Relaxed structures from a DFT study of these cases:
- a Se vacancy with added F near the interface of amorphous Al2O3 on monolayer WSe2
- a Se vacancy near the interface of amorphous Al2O3 on monolayer WSe2

They can include metastable forms and reference structures, such as a clean host or a free molecule. Learned potentials proposed many of the starting structures, and made any amorphous part.

A periodic cell (Al64FH8O100Se32W16, charge -1), relaxed in r2SCAN+rVV10:
221
Lattice="13.1978 0 0 0 11.4296 0 0 0 19.3007" pbc="T T T"
Se 1.411 1.405 1.424
Se 4.684 1.417 1.404
Se 7.986 1.413 1.41
Se 3.036 4.26 1.42
Se 6.34 4.259 1.426
Se 12.927 4.27 1.448
Se 1.392 7.113 1.415
Se 4.695 7.102 1.4
Se 7.986 7.112 1.396
Se 11.289 7.123 1.409
Se 3.038 9.977 1.395
Se 6.338 9.971 1.382
Se 9.634 9.979 1.391
Se 12.938 9.976 1.385
Se 11.254 1.377 1.473
Se 9.607 4.268 1.47
W 3.049 0.45 3.076
W 9.611 0.432 3.091
W 12.958 0.435 3.068
W 6.329 0.45 3.053
W 1.395 3.308 3.098
W 4.685 3.312 3.089
W 7.975 3.304 3.11
W 11.272 3.31 3.103
W 3.052 6.162 3.081
W 6.342 6.168 3.083
W 9.634 6.19 3.08
W 12.93 6.175 3.089
W 1.389 9.031 3.063
W 4.691 9.016 3.053
W 7.99 9.021 3.057
W 11.287 9.028 3.063
Se 4.696 1.397 4.744
Se 7.95 1.377 4.747
Se 11.309 1.372 4.713
Se 9.628 4.303 4.747
Se 1.395 7.129 4.726
Se 4.699 7.126 4.742
Se 7.983 7.135 4.75
Se 3.049 9.967 4.73
Se 6.336 9.98 4.708
Se 9.635 9.96 4.738
Se 12.933 9.97 4.735
Se 1.397 1.391 4.75
Se 3.04 4.262 4.764
Se 6.329 4.27 4.768
Se 12.931 4.262 4.766
Se 11.284 7.137 4.753
F 9.699 2.42 6.655
H 1.192 7.536 7.053
H 1.462 11.179 7.137
H 9.264 6.233 7.609
H 7.177 8.645 7.596
O 9.164 9.771 7.746
O 12.062 0.673 7.849
O 6.558 9.361 7.811
O 1.225 10.562 7.839
Al 10.496 1.61 7.897
O 1.279 2.239 8.021
O 9.228 5.368 8.027
O 1.079 7.521 8.02
O 3.969 7.359 8.137
O 6.606 5.893 8.168
O 11.904 8.897 8.2
O 6.818 3.212 8.328
O 11.854 5.853 8.358
O 6.597 0.517 8.492
O 4.121 1.785 8.455
O 11.441 3.062 8.509
Al 7.916 10.733 8.468
O 9.09 0.852 8.579
Al 12.903 2.085 8.63
O 4.116 4.594 8.605
Al 5.039 8.791 8.552
O 4.039 10.236 8.64
Al 12.692 10.51 8.629
Al 12.583 7.331 8.71
Al 5.144 3.192 8.774
Al 7.715 4.745 8.83
Al 10.681 4.678 8.904
Al 5.127 6.167 8.934
Al 10.333 9.431 8.946
Al 4.953 0.302 9.036
Al 7.877 2.002 9.106
Al 2.475 7.218 9.065
Al 2.476 1.903 9.173
Al 2.216 10.199 9.364
O 9.058 3.486 9.492
O 11.291 10.724 9.827
O 2.043 5.754 9.913
O 5.69 7.845 9.852
O 9.77 8.173 10.012
O 0.54 9.888 9.988
O 2.485 0.367 10.093
O 2.713 8.568 10.215
O 8.102 10.321 10.229
O 12.985 1.599 10.345
Al 3.339 4.529 10.269
O 2.289 3.067 10.529
O 12.962 7.291 10.498
O 5.101 3.219 10.59
O 7.394 4.843 10.694
O 10.428 5.324 10.685
O 4.695 5.759 10.707
O 4.914 0.474 10.781
O 7.542 1.643 10.787
Al 11.745 0.482 11.16
Al 9.014 4.196 11.216
Al 0.72 5.862 11.162
Al 8.399 8.807 11.177
O 13.037 4.293 11.305
Al 10.581 7.145 11.34
Al 12.961 9.14 11.415
Al 8.355 0.146 11.512
Al 5.559 7.497 11.539
Al 5.93 1.664 11.641
Al 0.709 2.64 11.608
Al 5.824 4.582 11.628
Al 3.329 0.462 11.715
O 10.058 0.726 11.754
O 8.921 7.279 12.006
Al 2.809 8.552 12.004
O 11.329 8.7 12.007
O 6.727 8.728 12.071
O 10.226 3.279 12.176
Al 11.495 4.54 12.216
O 12.585 10.743 12.252
O 1.768 6.046 12.516
O 3.422 10.218 12.45
O 6.854 0.249 12.642
O 1.704 0.885 12.613
O 1.129 8.712 12.556
O 8.857 9.906 12.604
O 6.398 3.146 12.723
O 6.242 6.187 12.684
O 11.481 6.282 12.706
O 4.174 7.642 12.661
O 12.371 1.72 12.759
O 4.142 1.736 12.854
O 1.602 3.32 13.134
O 4.299 4.62 13.089
O 8.555 4.939 13.184
Al 7.921 6.579 13.185
Al 10.56 9.781 13.245
Al 10.429 1.75 13.273
Al 0.147 0.358 13.518
Al 7.199 9.49 13.643
Al 2.416 4.98 13.749
O 8.539 2.035 13.843
Al 4.798 6.32 13.844
O 11.999 4.117 13.875
Al 2.565 1.819 13.958
Al 5.012 3.076 13.985
Al 7.763 3.61 13.954
O 10.655 11.314 14.147
Al 7.322 0.832 14.219
Al 3.765 10.222 14.18
Al 11.6 6.919 14.332
Al 0.986 8.823 14.296
Al 0.276 3.401 14.422
O 7.713 7.853 14.406
O 10.72 8.495 14.532
O 5.391 9.792 14.671
O 0.314 10.399 14.762
O 3.16 0.306 14.917
O 0.789 1.728 14.927
O 6.361 4.152 14.931
O 3.357 6.064 14.874
O 2.682 8.953 14.884
O 7.741 10.698 14.873
O 5.953 1.647 15.001
O 10.784 2.156 15.047
O 3.484 3.046 15.022
O 0.012 7.513 14.985
O 1.202 4.774 15.082
Al 11.009 3.905 15.37
O 10.898 5.792 15.515
O 5.647 6.803 15.503
Al 10.467 0.495 15.816
O 9.202 4.032 15.96
Al 7.371 7.477 16.145
O 12.611 3.469 16.28
Al 10.37 8.78 16.263
Al 4.199 6.279 16.386
Al 5.588 9.992 16.444
O 8.77 1.043 16.473
O 12.08 0.383 16.621
Al 6.433 4.543 16.631
O 9.205 7.552 16.646
Al 0.027 10.427 16.595
Al 8.053 10.753 16.623
Al 3.044 0.363 16.687
Al 0.134 1.708 16.691
Al 9.468 5.784 16.719
Al 2.845 8.808 16.697
O 9.747 10.328 16.654
Al 5.899 1.609 16.77
Al 3.434 3.332 16.777
Al 0.693 4.677 16.752
Al 0.008 7.668 16.813
O 6.989 9.054 16.888
O 7.576 5.821 16.951
O 11.978 8.927 16.978
O 3.892 10.227 17.008
O 1.345 0.344 17.128
Al 8.784 2.67 17.051
O 4.655 4.648 17.051
O 1.168 9.023 17.067
O 4.144 1.721 17.222
O 6.408 11.424 17.155
O 6.972 2.949 17.324
O 1.836 3.496 17.402
O 3.534 7.441 17.409
O 0.17 6.125 17.517
H 11.312 5.672 18.129
O 10.108 2.738 18.192
O 10.398 5.355 18.155
H 10.316 3.699 18.331
O 12.705 2.091 18.419
H 11.708 2.263 18.356
H 13.096 2.859 18.868

A periodic cell (Al64FH8O100Se32W16, charge -1), relaxed in r2SCAN+rVV10:
221
Lattice="13.1978 0 0 0 11.4296 0 0 0 19.3007" pbc="T T T"
Se 4.429 1.418 1.425
Se 7.742 1.421 1.408
Se 2.772 4.26 1.437
Se 6.072 4.273 1.412
Se 1.132 7.124 1.437
Se 4.437 7.104 1.396
Se 7.748 7.115 1.407
Se 11.038 7.124 1.433
Se 2.773 9.997 1.408
Se 6.085 9.987 1.385
Se 9.39 9.989 1.404
Se 12.691 10.007 1.421
Se 1.151 1.404 1.48
Se 11.028 1.391 1.5
Se 9.382 4.283 1.473
Se 12.678 4.27 1.478
W 4.433 9.019 3.042
W 2.8 0.459 3.108
W 6.088 0.462 3.071
W 9.363 0.451 3.103
W 12.691 0.452 3.134
W 1.142 3.315 3.134
W 4.433 3.321 3.097
W 7.722 3.332 3.08
W 11.023 3.312 3.134
W 2.801 6.167 3.089
W 6.088 6.176 3.078
W 9.386 6.185 3.108
W 12.676 6.179 3.115
W 1.137 9.043 3.086
W 7.731 9.029 3.06
W 11.047 9.028 3.074
Se 7.716 1.451 4.732
Se 1.15 7.133 4.74
Se 4.45 7.136 4.738
Se 2.81 9.968 4.74
Se 6.06 9.969 4.702
Se 9.39 9.954 4.716
Se 1.15 1.402 4.794
Se 4.459 1.409 4.763
Se 11.007 1.395 4.794
Se 2.798 4.274 4.782
Se 6.082 4.281 4.758
Se 9.36 4.27 4.777
Se 12.679 4.272 4.798
Se 7.724 7.144 4.755
Se 11.03 7.144 4.777
Se 12.68 9.967 4.77
F 7.732 11.002 6.479
H 1.334 7.419 7.052
H 1.739 10.783 7.088
H 9.404 6.247 7.545
O 12.298 0.438 7.727
O 9.73 10.095 7.825
O 9.332 5.365 7.919
H 7.29 8.348 7.882
O 6.789 9.18 7.917
O 1.448 10.327 7.885
O 1.326 2.118 7.973
O 1.231 7.424 8.021
Al 10.584 0.223 8.129
O 9.101 1.007 8.237
O 6.731 5.959 8.176
O 4.095 7.351 8.187
Al 7.971 10.774 8.169
O 11.612 3.137 8.32
O 6.885 3.251 8.255
O 11.904 5.9 8.336
O 12.073 8.834 8.428
O 4.178 1.762 8.456
Al 12.889 2.041 8.477
O 6.651 0.543 8.608
O 4.233 4.582 8.59
Al 5.195 8.759 8.602
Al 12.951 10.414 8.634
Al 5.224 3.156 8.725
O 4.192 10.192 8.715
Al 10.8 4.61 8.751
Al 7.827 4.762 8.755
Al 12.776 7.247 8.757
Al 7.951 2.019 8.992
Al 5.24 6.14 8.954
Al 5.018 0.302 9.098
Al 2.512 1.858 9.142
Al 2.603 7.168 9.108
Al 10.494 9.295 9.16
O 9.148 3.479 9.329
Al 2.383 10.142 9.451
O 11.303 10.892 9.721
O 2.187 5.692 9.945
O 5.817 7.803 9.905
O 9.611 8.018 9.877
O 2.599 0.341 10.097
O 0.649 9.959 10.097
O 8.281 10.347 10.073
O 13.035 1.601 10.266
Al 3.475 4.46 10.268
O 2.796 8.521 10.27
O 2.364 3.03 10.501
O 0.034 7.273 10.503
O 5.21 3.206 10.56
O 10.48 5.275 10.623
O 7.717 1.72 10.726
O 7.527 4.788 10.693
O 4.801 5.722 10.709
O 4.992 0.508 10.835
Al 9.126 4.034 11.012
Al 8.358 8.823 11.104
Al 11.839 0.566 11.182
Al 0.867 5.815 11.184
O 13.103 4.299 11.304
Al 10.478 7.06 11.271
Al 8.45 0.139 11.419
Al 13.049 9.037 11.4
Al 0.766 2.646 11.544
Al 6.091 1.705 11.563
Al 5.945 4.586 11.612
Al 5.633 7.51 11.588
Al 3.398 0.476 11.743
O 10.124 0.756 11.7
O 11.303 8.684 11.665
O 8.88 7.3 11.981
Al 2.864 8.512 12.066
O 6.735 8.828 12.05
O 10.232 3.298 12.175
Al 11.528 4.558 12.173
O 12.475 10.65 12.3
O 8.934 9.931 12.497
O 3.471 10.206 12.461
O 6.967 0.306 12.561
O 1.716 0.843 12.604
O 1.861 6.061 12.559
O 11.485 6.311 12.642
O 1.172 8.713 12.59
O 12.404 1.682 12.681
O 6.469 3.159 12.713
O 6.328 6.19 12.691
O 4.247 7.62 12.697
O 4.123 1.759 12.882
O 1.63 3.308 13.11
O 4.354 4.612 13.079
Al 10.699 9.854 13.064
Al 10.431 1.745 13.269
Al 7.989 6.61 13.253
Al 0.165 0.345 13.521
O 8.659 5.061 13.526
Al 7.267 9.54 13.618
O 12.034 4.127 13.833
Al 2.492 4.953 13.771
O 8.58 2.08 13.866
Al 4.869 6.284 13.858
Al 2.57 1.819 13.953
Al 5.034 3.061 13.967
Al 7.804 3.66 13.986
O 10.658 11.35 14.089
Al 7.356 0.872 14.163
Al 3.801 10.244 14.194
Al 11.658 6.899 14.284
Al 1.033 8.823 14.328
Al 0.308 3.417 14.402
O 7.737 7.941 14.39
O 10.84 8.53 14.364
O 5.428 9.839 14.681
O 0.348 10.4 14.757
O 7.789 10.755 14.828
O 3.167 0.316 14.926
O 0.782 1.725 14.898
O 6.357 4.135 14.943
O 3.427 6.04 14.893
O 2.731 8.957 14.892
O 5.977 1.641 14.967
O 10.844 2.165 15.013
O 3.492 3.074 15.012
O 0.063 7.49 14.966
O 1.24 4.774 15.07
Al 11.043 3.918 15.346
O 10.978 5.803 15.503
O 5.711 6.806 15.501
Al 10.498 0.498 15.775
O 9.296 4.024 16.034
Al 7.424 7.501 16.125
Al 10.424 8.792 16.108
O 12.644 3.479 16.259
Al 4.262 6.295 16.399
O 8.85 1.052 16.514
O 9.27 7.558 16.527
Al 5.626 10.013 16.452
O 9.787 10.316 16.545
O 12.1 0.379 16.592
Al 6.477 4.56 16.634
Al 0.048 10.429 16.585
Al 8.1 10.772 16.587
Al 3.068 0.386 16.695
Al 5.938 1.626 16.741
Al 0.135 1.717 16.684
Al 0.728 4.679 16.742
Al 9.525 5.791 16.696
Al 2.883 8.827 16.71
Al 3.472 3.355 16.77
Al 0.032 7.66 16.791
O 7.63 5.84 16.938
O 12.003 8.926 16.898
O 7.045 9.081 16.872
O 1.193 9.021 17.05
O 3.924 10.252 17.02
O 6.458 0.017 17.132
O 1.361 0.361 17.123
Al 8.834 2.676 17.104
O 4.699 4.665 17.07
O 4.186 1.741 17.203
O 7.015 2.957 17.316
O 1.869 3.498 17.394
O 3.601 7.471 17.409
O 0.218 6.129 17.511
O 10.421 5.405 18.17
H 11.339 5.71 18.161
O 10.135 2.772 18.271
O 12.661 2.088 18.407
H 11.657 2.281 18.35
H 10.337 3.741 18.379
H 13.055 2.838 18.879

A periodic cell (Al64FH8O100Se32W16, charge -1), relaxed in HSE06+D3(BJ):
221
Lattice="13.1978 0 0 0 11.4296 0 0 0 19.3007" pbc="T T T"
Se 1.4 1.338 1.419
Se 4.671 1.348 1.404
Se 7.973 1.345 1.409
Se 3.024 4.191 1.422
Se 6.326 4.189 1.425
Se 1.378 7.043 1.419
Se 4.679 7.032 1.402
Se 7.971 7.043 1.395
Se 11.277 7.056 1.411
Se 3.025 9.908 1.396
Se 6.324 9.903 1.383
Se 9.62 9.91 1.389
Se 12.926 9.903 1.384
Se 11.243 1.31 1.458
Se 9.597 4.201 1.464
Se 12.917 4.204 1.452
W 6.317 0.382 3.039
W 12.944 0.367 3.046
W 4.677 8.947 3.04
W 7.976 8.953 3.042
W 11.273 8.961 3.048
W 3.036 0.38 3.06
W 9.601 0.365 3.072
W 1.383 3.238 3.084
W 4.673 3.242 3.076
W 7.964 3.236 3.092
W 11.26 3.239 3.084
W 3.037 6.093 3.071
W 6.328 6.099 3.068
W 9.62 6.121 3.064
W 12.918 6.108 3.078
W 1.376 8.961 3.051
Se 1.381 1.319 4.718
Se 4.683 1.326 4.716
Se 7.942 1.31 4.716
Se 11.299 1.299 4.68
Se 3.027 4.191 4.738
Se 6.318 4.199 4.737
Se 9.616 4.233 4.715
Se 12.916 4.191 4.735
Se 1.381 7.062 4.705
Se 4.686 7.057 4.714
Se 7.97 7.067 4.718
Se 11.268 7.071 4.723
Se 3.036 9.9 4.702
Se 6.323 9.909 4.68
Se 9.62 9.893 4.709
Se 12.92 9.905 4.704
F 9.738 2.354 6.61
H 1.176 7.477 7.054
H 1.447 11.182 7.146
H 9.253 6.222 7.607
H 7.166 8.674 7.607
O 6.548 9.382 7.827
O 9.165 9.798 7.767
O 1.218 10.57 7.849
O 12.062 0.682 7.865
Al 10.498 1.61 7.905
O 1.268 2.25 8.031
O 9.217 5.366 8.032
O 1.068 7.51 8.017
O 3.963 7.372 8.139
O 6.598 5.895 8.186
O 11.902 8.911 8.221
O 6.816 3.221 8.342
O 11.834 5.868 8.371
O 6.596 0.53 8.51
O 4.12 1.802 8.457
O 11.429 3.069 8.511
Al 7.92 10.757 8.487
O 9.085 0.878 8.592
Al 12.895 2.097 8.639
O 4.112 4.603 8.607
Al 5.029 8.806 8.559
O 4.037 10.254 8.646
Al 12.691 10.521 8.646
Al 12.573 7.339 8.722
Al 5.143 3.206 8.784
Al 7.707 4.753 8.848
Al 10.669 4.687 8.915
Al 5.12 6.179 8.941
Al 4.949 0.319 9.042
Al 10.333 9.453 8.963
Al 7.875 2.021 9.124
Al 2.469 7.233 9.064
Al 2.474 1.923 9.173
Al 2.215 10.219 9.367
O 9.052 3.506 9.511
O 11.297 10.74 9.843
O 2.042 5.773 9.914
O 5.671 7.854 9.853
O 9.781 8.194 10.029
O 0.543 9.905 9.997
O 2.489 0.386 10.09
O 2.709 8.586 10.207
O 8.12 10.337 10.24
Al 3.334 4.547 10.264
O 12.981 1.621 10.353
O 2.286 3.088 10.523
O 12.961 7.3 10.503
O 5.098 3.227 10.591
O 7.387 4.854 10.701
O 10.427 5.339 10.694
O 4.688 5.763 10.705
O 4.911 0.488 10.785
O 7.544 1.651 10.797
Al 11.75 0.501 11.174
Al 9.009 4.226 11.233
Al 0.723 5.874 11.165
Al 8.418 8.824 11.186
O 13.037 4.309 11.31
Al 10.589 7.16 11.35
Al 12.963 9.159 11.418
Al 8.363 0.163 11.517
Al 5.562 7.514 11.537
Al 5.932 1.672 11.638
Al 0.711 2.659 11.603
Al 5.814 4.59 11.623
Al 3.329 0.482 11.71
O 10.061 0.745 11.759
O 8.93 7.293 12.008
Al 2.812 8.575 11.995
O 11.341 8.712 12.02
O 6.741 8.735 12.059
O 10.222 3.301 12.185
Al 11.495 4.553 12.217
O 12.59 10.757 12.254
O 3.418 10.238 12.441
O 1.775 6.043 12.51
O 1.135 8.721 12.547
O 6.86 0.255 12.637
O 1.704 0.904 12.602
O 4.174 7.66 12.645
O 8.865 9.919 12.607
O 6.393 3.15 12.711
O 6.234 6.203 12.67
O 11.481 6.292 12.71
O 4.139 1.749 12.847
O 12.367 1.729 12.755
O 1.603 3.329 13.126
O 4.305 4.629 13.077
O 8.534 4.952 13.16
Al 7.909 6.595 13.166
Al 10.565 9.796 13.247
Al 10.429 1.769 13.269
Al 0.153 0.378 13.509
Al 7.204 9.506 13.628
Al 2.419 4.984 13.74
O 8.535 2.049 13.835
Al 4.792 6.328 13.824
Al 2.566 1.836 13.941
Al 7.753 3.617 13.926
O 12.001 4.123 13.871
Al 5.011 3.084 13.97
O 10.655 11.327 14.141
Al 7.323 0.846 14.208
Al 3.762 10.244 14.166
Al 11.597 6.938 14.328
Al 0.988 8.841 14.283
Al 0.278 3.411 14.413
O 7.709 7.867 14.387
O 10.72 8.511 14.53
O 5.386 9.816 14.648
O 0.319 10.416 14.745
O 3.158 0.325 14.898
O 0.785 1.737 14.91
O 6.361 4.157 14.907
O 3.36 6.071 14.857
O 2.683 8.973 14.863
O 7.734 10.71 14.858
O 5.954 1.659 14.982
O 10.781 2.167 15.043
O 3.485 3.06 15.003
O 0.008 7.535 14.966
O 1.205 4.781 15.065
Al 11.014 3.918 15.362
O 10.902 5.804 15.506
O 5.65 6.807 15.473
Al 10.464 0.502 15.802
O 9.21 4.047 15.941
Al 7.37 7.492 16.12
O 12.624 3.475 16.265
Al 10.371 8.794 16.257
O 8.768 1.049 16.449
Al 4.209 6.293 16.361
Al 5.591 10.015 16.413
O 12.08 0.384 16.598
Al 6.439 4.556 16.599
O 9.204 7.564 16.627
O 9.742 10.338 16.646
Al 0.031 10.437 16.569
Al 8.05 10.764 16.601
Al 3.043 0.384 16.662
Al 5.903 1.624 16.747
Al 0.121 1.71 16.666
Al 0.704 4.69 16.734
Al 9.464 5.796 16.698
Al 2.85 8.828 16.67
Al 3.444 3.352 16.755
Al 0.011 7.683 16.788
O 7.576 5.836 16.915
O 6.983 9.069 16.861
Al 8.788 2.679 17.015
O 4.666 4.665 17.026
O 11.983 8.94 16.962
O 1.172 9.036 17.036
O 3.893 10.249 16.978
O 6.409 0.009 17.133
O 1.345 0.361 17.104
O 4.149 1.738 17.198
O 6.978 2.962 17.293
O 1.86 3.537 17.392
O 3.551 7.467 17.371
O 0.182 6.142 17.484
O 10.366 5.36 18.145
H 11.275 5.677 18.136
O 10.097 2.739 18.168
H 11.703 2.261 18.342
H 10.29 3.696 18.318
O 12.693 2.091 18.398
H 13.086 2.845 18.859

A periodic cell (Al64H8O100Se32W16), relaxed in r2SCAN+rVV10:
220
Lattice="13.1978 0 0 0 11.4296 0 0 0 19.3007" pbc="T T T"
Se 4.196 1.343 1.521
Se 7.519 1.347 1.525
Se 2.543 4.184 1.532
Se 5.859 4.184 1.526
Se 4.209 7.031 1.49
Se 7.52 7.039 1.508
Se 0.894 7.057 1.535
Se 2.546 9.919 1.508
Se 5.856 9.917 1.482
Se 9.164 9.926 1.518
Se 12.448 9.938 1.544
Se 0.92 1.321 1.593
Se 10.81 1.334 1.623
Se 9.149 4.203 1.576
Se 12.444 4.204 1.583
Se 10.801 7.07 1.551
W 4.21 8.945 3.144
W 2.577 0.379 3.211
W 5.854 0.39 3.17
W 9.126 0.376 3.223
W 0.914 3.244 3.236
W 4.202 3.244 3.198
W 7.498 3.239 3.214
W 2.57 6.094 3.18
W 5.859 6.099 3.178
W 9.152 6.112 3.217
W 12.444 6.113 3.22
W 0.906 8.971 3.191
W 7.5 8.956 3.157
W 10.802 8.971 3.21
W 12.474 0.376 3.259
W 10.795 3.264 3.25
Se 0.925 7.059 4.833
Se 4.217 7.056 4.831
Se 2.589 9.883 4.838
Se 5.841 9.907 4.809
Se 9.12 9.89 4.846
Se 0.939 1.334 4.899
Se 4.224 1.337 4.864
Se 7.471 1.331 4.876
Se 10.778 1.34 4.91
Se 2.57 4.206 4.882
Se 5.845 4.207 4.867
Se 9.125 4.208 4.895
Se 12.463 4.216 4.905
Se 7.486 7.072 4.855
Se 10.796 7.072 4.892
Se 12.46 9.891 4.892
H 1.288 7.54 7.053
H 1.642 11.058 7.091
Al 10.765 1.406 7.575
H 9.43 6.261 7.555
H 7.313 8.556 7.61
O 12.324 0.581 7.727
O 9.386 9.859 7.696
O 6.746 9.328 7.775
O 1.397 10.486 7.826
O 1.421 2.277 7.973
O 9.366 5.389 7.955
O 1.208 7.495 8.021
O 9.181 1.03 8.089
O 11.497 2.964 8.147
O 6.746 5.941 8.12
O 4.11 7.383 8.117
O 12.049 8.848 8.218
O 6.977 3.256 8.258
O 12.018 5.763 8.329
O 6.735 0.506 8.421
O 4.267 1.808 8.405
Al 8.027 10.713 8.354
Al 13.031 2.081 8.524
Al 5.19 8.807 8.525
O 4.262 4.612 8.558
O 4.198 10.25 8.61
Al 12.87 10.45 8.601
Al 5.296 3.213 8.714
Al 12.714 7.263 8.702
Al 10.786 4.62 8.825
Al 7.852 4.798 8.789
Al 5.265 6.184 8.898
Al 10.485 9.444 8.934
Al 5.095 0.325 8.994
Al 8.074 2.057 8.984
Al 2.617 1.928 9.127
Al 2.618 7.23 9.05
O 9.243 3.521 9.427
Al 2.375 10.202 9.361
O 11.43 10.782 9.741
O 5.851 7.862 9.817
O 2.19 5.764 9.893
O 2.627 0.389 10.047
O 9.881 8.175 9.954
O 0.688 9.901 9.989
O 8.3 10.368 10.129
Al 3.482 4.54 10.229
O 2.863 8.582 10.196
O 13.067 1.665 10.254
O 2.432 3.079 10.492
O 5.273 3.23 10.527
O 13.096 7.272 10.478
O 7.543 4.852 10.638
O 10.568 5.338 10.629
O 5.06 0.512 10.735
O 7.74 1.652 10.655
O 4.837 5.771 10.66
Al 11.883 0.515 11.108
Al 0.867 5.861 11.142
Al 8.532 8.834 11.119
Al 9.163 4.226 11.177
O 13.167 4.304 11.273
Al 10.699 7.147 11.298
Al 13.098 9.139 11.396
Al 8.514 0.162 11.452
Al 6.128 1.698 11.534
Al 5.702 7.532 11.506
Al 0.83 2.65 11.572
Al 5.964 4.604 11.582
Al 3.471 0.502 11.679
O 10.198 0.757 11.69
O 11.45 8.71 11.934
O 9.036 7.3 11.953
Al 2.946 8.575 11.988
O 6.86 8.783 12.016
O 10.364 3.298 12.132
Al 11.632 4.557 12.191
O 12.687 10.751 12.216
O 3.552 10.249 12.412
O 7.012 0.316 12.549
O 1.899 6.057 12.501
O 1.261 8.723 12.531
O 9 9.936 12.534
O 1.813 0.907 12.56
O 6.386 6.212 12.631
O 4.316 7.66 12.622
O 12.503 1.736 12.685
O 6.544 3.154 12.655
O 11.579 6.294 12.684
O 4.239 1.764 12.821
O 4.446 4.632 13.029
O 1.718 3.338 13.105
O 8.693 4.953 13.138
Al 8.062 6.592 13.147
Al 10.561 1.768 13.229
Al 10.71 9.806 13.184
Al 0.263 0.375 13.483
Al 7.341 9.496 13.605
Al 2.542 4.984 13.728
O 8.676 2.057 13.803
Al 4.933 6.327 13.795
Al 2.676 1.839 13.919
Al 5.131 3.076 13.92
Al 7.888 3.623 13.895
O 12.129 4.137 13.853
Al 7.445 0.859 14.148
Al 3.886 10.255 14.146
O 10.782 11.343 14.088
Al 11.724 6.923 14.312
Al 1.112 8.832 14.273
Al 0.403 3.417 14.403
O 7.849 7.872 14.36
O 10.855 8.514 14.477
O 5.513 9.822 14.632
O 0.432 10.411 14.723
O 3.494 6.073 14.826
O 2.811 8.973 14.844
O 7.87 10.729 14.804
O 3.263 0.329 14.885
O 0.887 1.737 14.896
O 6.073 1.661 14.936
O 6.491 4.164 14.871
O 10.922 2.172 15.003
O 3.603 3.077 14.973
O 0.138 7.518 14.956
O 1.333 4.783 15.07
Al 11.136 3.92 15.35
O 11.036 5.808 15.521
O 5.783 6.812 15.45
Al 10.585 0.508 15.764
O 9.353 4.041 15.965
Al 7.499 7.491 16.103
Al 10.494 8.791 16.211
O 12.729 3.483 16.275
Al 4.331 6.3 16.338
O 8.903 1.064 16.441
Al 5.702 10.01 16.408
O 12.187 0.386 16.581
Al 6.55 4.561 16.571
O 9.33 7.563 16.605
O 9.863 10.338 16.584
Al 0.14 10.439 16.555
Al 8.172 10.774 16.561
Al 3.147 0.388 16.657
Al 6.012 1.626 16.707
Al 0.219 1.725 16.687
Al 3.551 3.353 16.73
Al 0.819 4.687 16.74
Al 9.59 5.793 16.716
Al 2.968 8.83 16.658
Al 0.13 7.675 16.784
O 7.114 9.076 16.832
O 7.695 5.834 16.909
O 12.097 8.934 16.941
Al 8.888 2.685 17.04
O 4.775 4.668 17.003
O 1.289 9.038 17.025
O 4.005 10.254 16.976
O 6.53 0.015 17.099
O 1.447 0.371 17.113
O 4.264 1.741 17.175
O 7.077 2.966 17.275
O 1.957 3.495 17.381
O 3.68 7.471 17.361
O 0.31 6.141 17.504
O 10.441 5.371 18.21
H 11.36 5.672 18.219
H 11.681 2.257 18.345
O 10.137 2.759 18.265
O 12.684 2.077 18.422
H 10.337 3.723 18.411
H 13.051 2.841 18.89
